Computed values

[DFT (r2SCAN)] HfN2W (P-6m2): electronic DOS in a window of about ±0.2 eV centered on the Fermi energy = 0.284 states/eV per atom, mean carrier speed at the Fermi energy = 2.715 10⁵ m/s